crystal, symmetry, case, theory, remark, result, observed
orthorhombic CsGdCdTe₃, No. 63, "neutral Te vacancy (3-fold site), 36-atom supercell, elemental reference states", MACE-MPA-0 (machine-learned potential), -, E_form 2.31 eV, -
trigonal Na₃As₂PH₁₈, No. 164, -, GGA-PBE, -, "N(E) within ~0.4 eV of E_F 0.046 states/eV per atom; energy of mixing ΔE_mix (reference states: NaPH₆ and NaAsH₆, both in space group R3̄m) 1.586 meV per atom", -
trigonal ordered Ga₀.₅Al₀.₅N (112̄0) surface, No. 156, film thickness 7.9 Å, GGA-PBE, doubtful: it includes the strain energy of another functional's geometry, γ_surf 2.01 J/m², -
Zr₂CS MAX phase (112̄0) surface, No. 194, film thickness 8.5 Å, r²SCAN, doubtful: it includes the strain energy of another functional's geometry, γ_surf 2.37 J/m², -
hcp Ti (0001) surface, -, film thickness 9.3 Å, SCAN, doubtful: it includes the strain energy of another functional's geometry, γ_surf 2.18 J/m², Ti (P63/mmc): mean surface energy 1.7 J/m²
monoclinic ordered Sn₀.₅Si₀.₅SSe, No. 6, "atomically thin sheet, 2-layer-thick film", HSE, doubtful, IP 6.01 eV, -
Ti6GaAlC2, P4/mmm, "Mg substituting for Ti (site 3 of 3), 8.33% Mg", GGA-PBEsol, -, N(E) within ~0.4 eV of E_F 0.644 states/eV per atom, -
trigonal NbWS₃Te, No. 156, "neutral Te vacancy, +0.8% biaxial strain in the (0001) plane of the ordered structure, 24-atom supercell", rev-vdW-DF2, doubtful, N(E) within ~0.4 eV of E_F 0.453 states/eV per atom, -
Ti₂VSnS₄Se₄, -, atomically thin sheet, GGA-PBEsol, -, E_vac − E_F 5.59 eV, -
orthorhombic ordered Sc₀.₈In₀.₂N, No. 71, -, GGA-PBE, -, volume 11.7 Å³ per atom, -
triclinic Co₄NiSi₁₀, No. 2, -, GGA-PBE, -, lattice parameter a 3.797 Å; lattice constant b 6.572 Å; c-axis length 8.484 Å, -
rhombohedral Si₂CGe, No. 160, -, PET-MAD-S 1.6 (machine-learned potential), -, volume 15.8 Å³ per atom, -
orthorhombic ordered Hf₀.₅Zr₀.₅SnS₄, No. 21, -, vdW-DF-cx, doubtful: it includes the strain energy of another functional's geometry, "energy of mixing ΔE_mix (reference states: ZrSnS₄ and HfSnS₄, both in space group I4̄m2) 0.002 meV per atom", -
Fe3Ni2, C2/m, "(110) surface, 3.7 Å film", GGA-PBE, -, net magnetic moment μ 1.97 μB per atom, -
tetragonal KCdSb, No. 129, "neutral Sb antisite on the Cd site, 24-atom supercell, elemental reference states", DFT-LDA, doubtful: it includes the strain energy of another functional's geometry, E_form 1.04 eV, -
orthorhombic TaNbO₅ (100) surface, No. 31, film thickness 7.7 Å, CHGNet 0.3.0 (machine-learned potential), -, γ_surf 0.49 J/m², -
tetragonal LiMnAsO₄, No. 82, -, PET-OMat-S (machine-learned potential), -, frequency of the lowest Γ-point optical mode (negative values denote imaginary frequencies) 161.2 cm⁻¹, -
rhombohedral Au₂In₃Sb, No. 160, "neutral Au vacancy (next to 7 In and 1 Sb), +2% biaxial strain in the (0001) plane of the ordered structure, 24-atom supercell", PBE+D3(BJ), doubtful, N(E) within ~0.4 eV of E_F 0.367 states/eV per atom, -
rhombohedral RuNi, No. 166, "Pt atom occupying a Ni lattice site, -0.8% (0001) biaxial strain ({111} of the parent cubic lattice), 12.5% Pt-doped", GGA-PBE, -, N(E) within ~0.4 eV of E_F 1.293 states/eV per atom, -
orthorhombic NbPt₂ (010) surface, No. 71, film thickness 4.0 Å, GGA-PBE, doubtful: it includes the strain energy of another functional's geometry, γ_surf 2.52 J/m², -
trigonal ScGe₂InTe₅, No. 156, "Sb atom occupying a Te lattice site (site 1 of 5), Sb doping level: 20%", rev-vdW-DF2, -, lattice parameter a 4.150 Å; c-axis length 17.39 Å; avg. dopant–NN distance (3 neighbors) 2.713 Å; lattice volume change on a per-atom basis -1.107 %, -
trigonal ordered Hg₀.₅Zn₀.₅S (112̄0) surface, No. 156, film thickness 5.9 Å, GGA-PBE, -, IP 5.92 eV, -
Cd5ZnO6, P-3m1, "neutral Cd vacancy (site 1 of 3), 36-atom cell", DFT-LDA, "doubtful: the moment doesn't fit the electron count, so bands are partly filled on this k-mesh", M_tot per cell 1.004 μ_B; largest atomic spin magnetic moment 0.098 μ_B, -
tetragonal LaYP₂O₈, No. 119, -, SevenNet-0 (machine-learned potential), -, "arithmetic mean of the Voigt and Reuss shear moduli 41.61 GPa; E_Hill 111.6 GPa; Γ-point frequency of the computational cell's topmost phonon branch 1021 cm⁻¹; energy of mixing ΔE_mix (reference states: YPO₄ and LaPO₄, both in space group I41/amd) 17.90 meV per atom; Hill-averaged Poisson ratio 0.341; aggregate compressional wave velocity V_P 6.277 km s⁻¹", -
monoclinic BaSeS (010) surface, No. 9, film thickness 7.4 Å, r²SCAN, -, IP 3.94 eV, -
fluorite-type Al2Cu, Fm-3m, -, PBEsol+D3, -, N(E) within ~0.2 eV of E_F 0.280 states/eV per atom; average Fermi velocity 11.46 10⁵ m/s, -
Sr2PdPt3, R-3m, -, PET-OMat-S (machine-learned potential), -, E_form -0.81 eV/atom, -
hexagonal ThSi, No. 194, "neutral Th vacancy, 32-atom host supercell", r²SCAN, -, mean radial displacement of the defect's first coordination shell (positive outward) 0.096 Å; maximum atomic displacement in the host lattice 0.148 Å, -
orthorhombic CrGeTe₂ (100) surface, No. 58, film thickness 13.6 Å, DFT-LDA, -, calculated energy band gap 0.00 eV, -
TiAl, P-3m1, "(10-10) surface, 5.1 Å film", GGA-PBEsol, doubtful: it includes the strain energy of another functional's geometry, γ_surf 1.58 J/m², -
monoclinic SnSe₂O₆, No. 14, -, GGA-PBEsol, -, volume 15.1 Å³ per atom, -
Cd2SeTe, P3m1, "(11-20) surface, 4.4 Å film", PBE0@PBE, -, calculated E_g^dir 3.655 eV, -